DFT results

the (010) Hg₃ZnSe₂Te₂ surface (Cm) (10.9-Å-thick slab) was studied in MACE-MPA-0 (machine-learned potential), where its surface energy γ equals 0.09 J m⁻². Sn2Si4C5Ge (Cm) was studied in LDA, where its DOS near EF (about ±0.4 eV) equals 0.079 states/eV per atom. Within r²SCAN, La₃YN₄ (Pm-3m) is found to have a ρ_calc of 6.585 g cm⁻³, an average nearest-neighbor distance ⟨dNN⟩ of 2.606 Å, a unit cell dimension a of 5.212 Å, an avg. distance from La to its 6 NNs of 2.606 Å and an avg. distance from Y to its 6 NNs of 2.606 Å. A 2D sheet of Re₃S₄Cl (P-1) (1 layer thick) was studied in PBE+D3(BJ), where its average nearest-neighbor distance ⟨dNN⟩ equals 2.376 Å, its thickness between the outermost atoms equals 7.905 Å, its unit cell dimension a equals 6.329 Å and its b lattice parameter equals 6.365 Å. Within PBEsol, the (110) surface of chalcopyrite MgSiAs2 (I-42d) (10.5 Å film) is found to have a surface energy γ of 0.72 J m⁻². Within r²SCAN, a (11-20) film of ScB2 (about 8 Å thick, with Mg for the outermost Sc) is found to have a workfunction of 4.44 eV. beta-quartz germanium(IV) oxide was studied in PBEsol, where its ΔEf equals -1.61 eV atom⁻¹. Measurements on GeO2 (phase not stated) find a formation enthalpy of -131.7 kcal/mol, or -1.904 eV/atom (298 K). Within PBE+rVV10L+U, chromium on the molybdenum site in WMoS₂Te₂ (P-6m2) (at a (0001) biaxial strain of -1.6% (ordered structure's axes), site fraction 1/4) (remark: doubtful: the moment doesn't fit the electron count, so bands are partly filled on this k-mesh) is found to have a total spin moment ms of the cell of 0.591 μ_B and a maximum local spin moment of 2.588 μ_B. Within PET-OMat-S (machine-learned potential), a neutral selenium vacancy defect (site 2 of 2) in KNaLi₂Se₂ (P4mm) (supercell size: 24 atoms, reference: pure elements) is found to have a defect formation enthalpy ΔHf of 4.19 eV. A 2D sheet of WMoSe₄ was studied in PBEsol, where its ionization potential (IP) equals 5.25 eV. Within PBE, rutile tungsten(IV) oxide is found to have a unit cell dimension a of 5.004 Å, a length of lattice vector c of 2.706 Å, a ρ_calc of 10.58 g cm⁻³, an average nearest-neighbor distance ⟨dNN⟩ of 1.986 Å and a closest atom–atom distance of 1.986 Å. In experiments on WO2 (δ, P21/c), the density is 10.82 g/cm³ (theoretical (X-ray) density). Within HSE06, the (110) surface of gallium monophosphide (GaP) (11.7-Å-thick slab) is found to have an electron affinity (EA) of 3.89 eV. Experiment gives it an electron affinity of 3.45 eV (single crystal, (110) face, cleaved surface, approximate preliminary value, photoemission). Within r²SCAN, the (001) surface of rock-salt InN (Fm-3m) (7.0 Å film) (remark: doubtful) is found to have a workfunction of 4.31 eV. The (001) surface of PbGeO3 (C2/m) (13.4 Å film) was studied in HSE06@PBE, where its ionization potential (IP) equals 6.22 eV. Within PBEsol, the (100) IrCoSi₂ surface (P2₁) (4.6-Å-thick slab) (remark: doubtful: the gap is so narrow that the bands may be crossed or inverted) is found to have a calculated Eg (direct) of 0.203 eV. Within PBE, PdRuSi (P-62m) is found to have a net magnetic moment μ of 0.12 Bohr magnetons per atom. Within LDA, neutral platinum on the nickel site (next to 2 Co, 2 Mn, 2 Ni and 6 Pt) in MnCoPt₃Ni₃ (P-4m2) (simulation box of 32 atoms) is found to have a DOS near EF (about ±0.4 eV) of 1.340 states/eV per atom, a spin polarization near the Fermi level of 40.60 % and a maximum local spin moment of 2.838 μ_B. CoCuAl (I4mm) was studied in r²SCAN (remark: doubtful), where its DOS near EF (about ±0.2 eV) equals 0.434 states/eV per atom. Within PBEsol, the (11-20) CdHgSeTe surface (R3m) (8.9-Å-thick slab) is found to have an electron affinity (EA) of 4.48 eV. Boron on the carbon site (site 2 of 2) in Pb₃C₂Ge (P3m1) (doped with 5.56% boron) was studied in PBE, where its unit cell dimension a equals 3.978 Å, its length of lattice vector c equals 10.34 Å, its average distance from the dopant site to its 4 nearest neighbors equals 2.395 Å and its per-atom volume change ΔV/V0 equals -0.166 %. Within PBE, the (100) ZrTa₅C₆ surface (C2/m) (4.8-Å-thick slab) is found to have a DOS near EF (about ±0.2 eV) of 0.674 states/eV per atom. Al2AsSb (Cm) was studied in r²SCAN, where its calculated largest Eg near the Fermi energy equals 1.332 eV and its calculated gap between the highest occupied and lowest unoccupied levels equals 1.332 eV. the (11-20) ScGa₃C₃ surface (P-6m2) (6.9-Å-thick slab) was studied in PBEsol, where its electron affinity (EA) equals 3.49 eV. Mg₂Zn₂TeSe₃ (R3m) was studied in PBEsol, where its ΔEf equals -0.79 eV atom⁻¹.